Computed values

## LaVO4 in P21/c, As substituting for O (site 1 of 4), 1 in 16
HSE06 hybrid DFT results
substitution energy: 5.96 eV

## LiVO₂ in I4₁/amd, neutral O interstitial (Oᵢ), 32-atom supercell, elemental reference states
r2SCAN meta-GGA results
remark: doubtful: two programs disagree under PBEsol
ΔEf: 1.46 eV

## TiTa in P4/mmm, (101) facet, d_slab = 10.3 Å
r2SCAN meta-GGA results
D(E) averaged from about 0.2 eV below to about 0.2 eV above EF: 1.481 states/eV per atom

## Na₄InBr₅, (100) film, t_film ≈ 14 Å, surface ∥ parent {310}_cubic, outermost Na → Ag
HISS results
ionization energy: 5.12 eV

## CuMn₄GaSe₈ in I-4m2, neutral Se monovacancy (VSe) (next to 1 Ga and 3 Mn), cell size N_atoms = 28
DFT-LDA results
D(E) averaged from about 0.4 eV below to about 0.4 eV above EF: 0.439 states/eV per atom
DOS spin polarization near EF: 63.75 %
net spin magnetization integrated over the cell: 31.72 μB
largest local magnetic moment (spin contribution): 4.231 μB

## IrPd₇ in Fm-3m, neutral Ir monovacancy (VIr), cell size N_atoms = 32
MS-B86bl results
D(E) averaged from about 0.4 eV below to about 0.4 eV above EF: 1.606 states/eV per atom

## Bi2Te3-type indium(III) telluride
SCAN results
D(E) averaged from about 0.4 eV below to about 0.4 eV above EF: 0.319 states/eV per atom

## Zn₃Al₂Si₃N₈ in Pm
HSE06 hybrid DFT results
D(E) averaged from about 0.4 eV below to about 0.4 eV above EF: 0.060 states/eV per atom

## Ta2Ru5Co in P4/mmm, neutral Ru vacancy (next to 8 Ru and 4 Ta), 32-atom cell, from the pure elements
DFT (PBEsol) results
ΔEf: 2.63 eV

## HfTiAuCu in P4mm, (110) surface, 4.6 Å film
HSE06 hybrid DFT results
remark: doubtful
D(E) averaged from about 0.2 eV below to about 0.2 eV above EF: 0.644 states/eV per atom

## CaCu₈As₄ in I4/m
DFT-LDA results
D(E) averaged from about 0.4 eV below to about 0.4 eV above EF: 0.303 states/eV per atom

## Cr₂Al in P-3m1
r2SCAN meta-GGA results
D(E) averaged from about 0.2 eV below to about 0.2 eV above EF: 0.591 states/eV per atom
⟨vF⟩: 4.195 10⁵ m/s

## V3B2 in P4/mbm
DFT (PBEsol) results
enthalpy of formation: -0.77 eV per atom
expt.: formation enthalpy = -303.76 kJ/mol (298 K)

## Ni₉Ga₃B₂C in P-3m1
r2SCAN+rVV10 results
remark: doubtful: it includes the strain energy of another functional's geometry
enthalpy of mixing ΔH_mix from the Pm-3m end members Ni₃GaC and Ni₃GaB: 0.485 meV per atom

## In₄GaP₅ in I-4
PET-MAD-S 1.6+D3(BJ) (machine-learned potential) results
bulk modulus B0: 69 GPa

## CdZn2S2Se in P63mc, neutral Se vacancy, 48-atom cell, from the pure elements
DFT (PBEsol) results
ΔEf: 3.23 eV

## NbMo₂Se₄Te₂, Cr at the Mo position (CrMo) (next to 6 Se) in a sheet, 1-in-6 replacement
HSE06 hybrid DFT results
remark: doubtful: the cells may differ in a second way, such as a distortion that only some of them made, so their differences needn't come from the stated change
D(E) averaged from about 0.4 eV below to about 0.4 eV above EF: 0.264 states/eV per atom

## Sr₂RuRhSi₂ in P-4m2, neutral B interstitial (Bᵢ), cell size N_atoms = 24
r2SCAN meta-GGA results
D(E) averaged from about 0.4 eV below to about 0.4 eV above EF: 0.415 states/eV per atom

## Ca₂Cu₂CoO₂S₂ in I4/mmm
BEEF-vdW results
remark: doubtful
largest local magnetic moment (spin contribution): 1.130 μB

## Ag₃Al₄ in R3, neutral Al interstitial (Alᵢ), cell size N_atoms = 28
r2SCAN meta-GGA results
max. displacement of host atoms: 2.063 angstrom

## CdZnSSe in R3m, neutral Zn monovacancy (VZn) (site 2 of 4), 48-atom supercell, elemental reference states
HSE06 hybrid DFT results
remark: doubtful: it includes the strain energy of another functional's geometry
ΔEf: 4.83 eV

## SrNiAl₂ in Cmcm, (001) facet, d_slab = 10.7 Å
HSE06 hybrid DFT results
remark: doubtful
D(E) averaged from about 0.2 eV below to about 0.2 eV above EF: 0.445 states/eV per atom

## Pt4Pd3 in Immm, (100) surface, 4.1 Å film
BEEF-vdW results
remark: doubtful: it includes the strain energy of another functional's geometry
surface formation energy: 1.81 J m-2

## YRhAu₂ in I4/mmm
DFT-LDA results
remark: without LO-TO splitting
highest Γ-point phonon frequency: 197 cm⁻¹

## Ba₂SrCaTi₄O₁₂ in I4mm
rigid-ion Morse (force field) results
remark: doubtful
bulk modulus B0: 167 GPa

## TlSe-type InGaTe₂, Bi at the Ga position (BiGa), 1-in-8 replacement
r2SCAN+rVV10 results
calculated energy separation between the highest filled and lowest empty states: 0.000 eV

## alpha′-Ag₃In in Pm-3m, Lu at the Ag position (LuAg), 1-in-24 replacement
r2SCAN+SOC results
remark: doubtful
D(E) averaged from about 0.4 eV below to about 0.4 eV above EF: 0.319 states/eV per atom

## Y₅Ni₂As in Fmmm
HSE06 hybrid DFT results
D(E) averaged from about 0.4 eV below to about 0.4 eV above EF: 0.641 states/eV per atom

## Sr₃Ti₂O₆ in I4/mmm
r2SCAN+SOC results
D(E) averaged from about 0.4 eV below to about 0.4 eV above EF: 0.332 states/eV per atom

## Sr₂MnTe₂F₂ in P-4m2, Cr at the Mn position (CrMn), 1-in-4 replacement
DFT (PBEsol) results
substitution energy: 0.96 eV

## MoSn₂O₆ in P4₂/mnm, F at the O position (FO) (site 1 of 2), 1-in-24 replacement
r2SCAN+D3(BJ) results
calculated largest spacing between adjacent energy levels near the Fermi level: 0.228 eV
calculated energy separation between the highest filled and lowest empty states: 0.059 eV

## K₂PbZrSe₄ in P2/m
HSE06 hybrid DFT results
calculated largest spacing between adjacent energy levels near the Fermi level: 0.983 eV
calculated energy separation between the highest filled and lowest empty states: 0.983 eV